Calculated properties

GGA-PBEsol run on ScRbO2, slab cut parallel to the (110) plane, about 10 Å thick, orientation given in the ordered crystal's axes, with cesium in place of the outermost rubidium finished: ionization energy = 4.08 eV
WC run on CrPtNi3 [C2/m], (100) surface, 12.7 Å film finished: density of states within about 0.2 eV of the Fermi level = 1.586 states/eV per atom
optB88-vdW run on VTi2Si2Ge [Cmmm, orthorhombic], (010)-oriented surface, 8.6 Å thick layer (remark: doubtful: it includes the strain energy of another functional's geometry) finished: surface energy = 1.25 J/m2
HSE06 run on Ca3SnSe4, (110) film, about 12 Å thick ({100} on the underlying cubic axes) finished: ionization energy = 4.20 eV
TASK run on NiMg5 [P4/mmm, tetragonal], (101)-oriented surface, 9.0 Å thick layer finished: work function = 3.20 eV
BEEF-vdW run on Y2PtCu4Ga3 [P-4m2], neutral Ga-on-Y antisite, 30-atom cell finished: density of states within about 0.4 eV of the Fermi level = 0.489 states/eV per atom
GGA-PBEsol run on SnPb4S4Se [Cm, monoclinic], Va(S)^0 center (site 1 of 4), 30 atoms per supercell, pure elements as reference finished: formation energy = 2.10 eV
PET-OMAD-S (machine-learned potential) run on Pt5Cu6 [P1], neutral Pt vacancy (site 2 of 5), 33-atom cell, Pt-rich finished: formation energy = 1.39 eV
GGA-PBEsol run on MnPd5As [P4/mmm], Si substituting for As, 1 in 4 finished: density of states within about 0.4 eV of the Fermi level = 0.358 states/eV per atom, spin polarisation near the Fermi level = 35.58 %, net spin moment of the cell = 17.09 μB, largest spin moment on one atom = 3.980 μB
r²SCAN+D3(BJ) run on silicon monoselenide [Cmc2_1, orthorhombic], 2D sheet, layer count 3 finished: mean distance to the nearest neighbour = 2.298 Å, height between the outermost atoms = 18.27 Å, mean spacing of the layers = 7.025 Å
HSE06 run on Rb₂PdI₆ [I4/m], neutral I on the Pd site, 36-atom cell (remark: doubtful) finished: net spin moment of the cell = 1 μB
r²SCAN run on TaTiBa2O6 [Fm-3m, cubic], Mo(Ta) center, 1-in-4 replacement (remark: doubtful) finished: substitution energy = 2.29 eV